Calculated properties

HCOOH(ads) → COOH(ads) + H(ads) on Rh(211) at a CO precoverage of 9.4 nm⁻², slab cell with a surface area of 1.07 nm² by r²SCAN+rVV10//rev-vdW-DF2 (remark: the same calculation in rev-vdW-DF2 missed its lab check on clean surfaces' barriers; the barrier may be too high, as the path starts above the reactants' lowest state; any barrier to entering the layer is left out; the slab's lower magnetic state isn't used) -> E<sub>a</sub>,app (from the gas-phase reactant) -0.05 eV
α-cristobalite SiO<sub>2</sub>(101) surface with a single-silanol density of 4.9 nm⁻², reaction O-SiHCl2* + NH3 → O-SiHCl(NH2)* + HCl (co-reactant's ligand exchange; following O-H* + SiHCl3 → O-SiHCl2* + HCl; the grafted Si is bonded to one O of the surface), in-plane supercell area 1.63 nm² by ωB97M-V//r²SCAN+rVV10 with a CCSD(T) cluster correction (remark: r2SCAN+rVV10 missed its lab check on barriers) -> E<sub>a</sub>,fwd, largest local-minimum-to-saddle rise 0.64 eV, transition-state energy relative to the separated reactants 0.02 eV
Si–N bond cleavage by aqueous OH⁻ in the silicon nitride cluster model Si(OH)<sub>3</sub>-NHSi(NH<sub>2</sub>)<sub>3</sub>, associative attack at 1 molar etchant, with 3 more water molecules included explicitly by ωB97M-V/C-PCM//B3LYP-D4 (remark: this method missed its lab check; ωB97M-V's Si-N barriers are far below those from measured etch rates) -> Δ‡G at 25 °C (greatest increase from the reactants or any preceding local minimum) 55.7 kJ mol⁻¹, log10 k (Eyring, per bond, k in s⁻¹, 25 °C, 1 M etchant) 3.0
adlayer of CoCp on Co/Si-terminated CoSi2(110), slab cell with a surface area of 1.62 nm² by RPBE//rev-vdW-DF2 (remark: not checked against measurements) -> average formation energy per adsorbate with respect to solid Co, CH<sub>4</sub> gas and H<sub>2</sub> gas, 0.6 adsorbates/nm² 5.42 eV, average formation energy per adsorbate with respect to solid Co, CH<sub>4</sub> gas and H<sub>2</sub> gas, 1.2 adsorbates/nm² 5.44 eV, average formation energy per adsorbate with respect to solid Co, CH<sub>4</sub> gas and H<sub>2</sub> gas, 1.9 adsorbates/nm² 5.48 eV, average formation energy per adsorbate with respect to solid Co, CH<sub>4</sub> gas and H<sub>2</sub> gas, 2.5 adsorbates/nm² 5.50 eV, average formation energy per adsorbate with respect to solid Co, CH<sub>4</sub> gas and H<sub>2</sub> gas, 3.1 adsorbates/nm² 6.14 eV, average formation energy per adsorbate with respect to solid Co, CH<sub>4</sub> gas and H<sub>2</sub> gas, 3.7 adsorbates/nm² 6.49 eV
amorphous Ga-Zn oxide (Ga:Zn = 5:1), Ga atom (bonded to 5 O at 1.91 to 2.06 Å), defect-free, quenched sample 4 by r²SCAN (remark: such values missed their lab check; a learned potential made the glass) -> ⁷¹Ga QCC (C_Q) -5.7 MHz, η<sub>Q</sub> 0.39
Cu (space group Fm-3m), ordered alloy with Sb on 1 of 16 Cu sites, neutral Cu15Sb cell of symmetry Im-3m, in tension along [110], other stresses relaxed by GGA-PBEsol -> Cauchy stress at 10% tensile strain 3.56 GPa
the reaction Ir(MeCp)(chd)(g) + 9/2 CH3OH(g) → Ir(s) + 6 C2H4(g) + 9/2 HCHO(g), chd: 1,3-cyclohexadiene by rev-vdW-DF2 (remark: this method missed its lab check, putting depositions too far uphill) -> ΔE<sub>elec</sub> of reaction 5.79 eV, reaction Gibbs energy at 200 °C with all gaseous species at partial pressures of 1 bar 1.08 eV, reaction Gibbs energy at 300 °C with all gaseous species at partial pressures of 1 bar 0.25 eV, reaction Gibbs energy at 400 °C with all gaseous species at partial pressures of 1 bar -0.57 eV
A-type La<sub>2</sub>O<sub>3</sub>, N on the O site (NO), charge +4, at a 4-fold site of O, C1 but nearly Cs symmetry, local vibrational mode: the 2nd highest of 3, an asymmetric O-N-O stretch by RPBE at r²SCAN's lattice (remark: its lab check passed, but had no case like this) -> harmonic vibrational wavenumber 846 cm-1
BN (space group F-43m), Si migration by the interstitial mechanism, path: the lowest for long-range travel, charge +2 by r²SCAN (remark: not checked against measurements) -> diffusion energy barrier 4.55 eV
Mg substituted for Al at the (211) twin boundary of the θ phase CuAl<sub>2</sub>, boundary loaded with 1.36 solute atoms per nm² by r²SCAN (remark: may include another fault beside the boundary) -> nearest-neighbour Mg–Cu spacing (minimum) 2.60 angstrom, nearest-neighbour Mg–Al spacing (minimum) 2.75 angstrom, Bader-analysis charge state of the magnesium solute (negative = electrons gained) 1.60 e, grain boundary expansion relative to the clean boundary, measured along the boundary normal 0.04 angstrom
reaction Si2Cl6* → 2 SiCl3* on Ni-terminated δ-Ni2Si(100) (axes b < a < c) precovered with 3.8 CO per nm², slab cell with a surface area of 1.05 nm² by RPBE//rev-vdW-DF2 (remark: the layer rearranges into a higher form than its reference, and a lower one may exist; DFT didn't follow the whole path; the reactant is unbound in this method, so this means little) -> barrier height from the adsorbed reactant to the transition state 2.61 eV
amorphous In-Zn-O with In:Zn = 1:5, Zn atom (bonded to 4 O; 3.05 Å from the defect) at an O vacancy holding one H (charge -1; as H on metal; the missing O was bonded to 1 In and 3 Zn; nearest metals Zn at 1.8 Å, Zn at 2.0 Å, Zn at 2.2 Å, In at 2.7 Å and Zn at 3.0 Å) by LAK on r²SCAN geometries (remark: such values missed their lab check; a learned potential made the glass; it may ionize in a larger cell; metals trap two of the electrons, and in HSE06 such forms are almost never as stable as charge +1; includes a lasting rearrangement of the glass) -> C_Q(⁶⁷Zn) 28.9 MHz